Calculated properties

| Compound | Space group | System | Method | Remark | Result |
|---|---|---|---|---|---|
| Sr4In2PN | Amm2 | +2% uniaxial strain along [100] | PBE | - | strain energy per atom 1.920 meV atom⁻¹; uniaxial stress (tension positive) 1.015 GPa |
| rutile GeO2 | P42/mnm | -2.4% uniaxial strain along [001] | PET-OMAD-S (machine-learned potential) | - | strain energy per atom 7.340 meV atom⁻¹; uniaxial stress (tension positive) -10.51 GPa |
| ordered Sn0.5Si0.5O2 | Cmmm | +1% biaxial strain in the (010) plane | rigid-ion Morse (force field) | - | strain energy per atom 4.210 meV atom⁻¹; mean in-plane normal stress in the tension-positive convention 6.560 GPa |
| cubic perovskite lanthanum aluminate | - | +2.25% biaxial strain in the (001) plane, other dimensions held | MACE-MPA-0+D3(BJ) (machine-learned potential) | - | strain energy per atom 15.72 meV atom⁻¹; mean in-plane normal stress in the tension-positive convention 9.747 GPa |
| Sn2Si3CGe4 | Imm2 | -1% biaxial strain in the (001) plane | PET-OMAD-S (machine-learned potential) | - | strain energy per atom 1.530 meV atom⁻¹; mean in-plane normal stress in the tension-positive convention -1.168 GPa |
| ZrSnSSe3 | P3m1 | -1% biaxial strain in the (0001) plane | PBE+D3(BJ) | - | strain energy per atom 2.178 meV atom⁻¹; mean in-plane normal stress in the tension-positive convention -1.419 GPa |
| CrFe4 | C2/m | +3.6% uniaxial strain along [001], other dimensions held | MEAM (force field) | - | strain energy per atom 14.26 meV atom⁻¹; uniaxial stress (tension positive) 10.18 GPa |
| Cu4In3GaO8 | P2/m | +2% uniaxial strain along [100] | PBEsol | - | strain energy per atom 2.106 meV atom⁻¹; uniaxial stress (tension positive) 2.792 GPa |
| Zn2SSe | R3m | +1.2% uniaxial strain along [0001] | Stillinger-Weber (force field) | - | strain energy per atom 1.064 meV atom⁻¹; uniaxial stress (tension positive) 1.334 GPa |
| AgYO2 | P63/mmc | -1.5% biaxial strain in the (11-20) plane, other dimensions held | PBEsol | - | strain energy per atom 7.640 meV atom⁻¹; mean in-plane normal stress in the tension-positive convention -4.938 GPa |
| Zn2SnGeN4 | Pc | +2% uniaxial strain along [100] | PBEsol | - | strain energy per atom 4.097 meV atom⁻¹; uniaxial stress (tension positive) 5.461 GPa |
| Al4P3Sb | Cm | +1.2% shear strain between [010] and [001] | GFN1-xTB (tight binding) | - | strain energy per atom 0.345 meV atom⁻¹; shearing stress (τ) 0.420 GPa |
| TlGaBi2 | P4/mmm | +1% biaxial strain in the (001) plane | PET-OMAD-S (machine-learned potential) | - | strain energy per atom 0.635 meV atom⁻¹; mean in-plane normal stress in the tension-positive convention 0.372 GPa |
| WMoO6 | Amm2 | +1% biaxial strain in the (001) plane | revPBE | - | strain energy per atom 2.361 meV atom⁻¹; mean in-plane normal stress in the tension-positive convention 2.551 GPa |
| ordered Sn0.125Si0.375Ge0.5 | P-4m2 | -1.6% uniaxial strain along [001] | PBE | - | strain energy per atom 1.693 meV atom⁻¹; uniaxial stress (tension positive) -1.403 GPa |
| In5GaSe5S | P3m1 | +3% uniaxial strain along [1-100], other dimensions held | PBEsol+D3 | - | strain energy per atom 4.890 meV atom⁻¹; uniaxial stress (tension positive) 2.172 GPa |
| tetragonal copper cadmium germanium selenide | - | -1.2% biaxial strain in the (001) plane | PBEsol+U | - | strain energy per atom 1.499 meV atom⁻¹; mean in-plane normal stress in the tension-positive convention -0.871 GPa |
| Pb2ZrTiO6 | Pmm2 | +1.5% biaxial strain in the (010) plane, other dimensions held | MACE-MPA-0 (machine-learned potential) | doubtful: it relaxed to a cell whose proportions differ from the given one's by over 8% | strain energy per atom 3.432 meV atom⁻¹; mean in-plane normal stress in the tension-positive convention 2.373 GPa |
| LiAgClBr | P4/mmm | +1.2% biaxial strain in the (100) plane | PBEsol | - | strain energy per atom 1.002 meV atom⁻¹; mean in-plane normal stress in the tension-positive convention 0.706 GPa |
| Sc2Ge2Te5 | P-3m1 | +3% uniaxial strain along [1-100] | rev-vdW-DF2 | - | strain energy per atom 5.024 meV atom⁻¹; uniaxial stress (tension positive) 1.904 GPa |
| HfZrSe2Te2 | - | 2D slab, +1.5% uniaxial strain along a shortest lattice vector | PBE | - | strain energy per atom 1.443 meV atom⁻¹; uniaxial stress (tension positive) 0.776 N/m |
| Ga2Al3BAs6 | P3m1 | +2.25% shear strain between [11-20] and [1-100] | r²SCAN | - | strain energy per atom 1.547 meV atom⁻¹; shearing stress (τ) 1.021 GPa |
| Sn2GeSi | Pm | -1% uniaxial strain along [001] | MACE-MPA-0 (machine-learned potential) | - | strain energy per atom 0.651 meV atom⁻¹; uniaxial stress (tension positive) -0.742 GPa |
| In6P5As | C222 | +3% biaxial strain in the (001) plane | PET-OMAD-S (machine-learned potential) | - | strain energy per atom 11.39 meV atom⁻¹; mean in-plane normal stress in the tension-positive convention 2.264 GPa |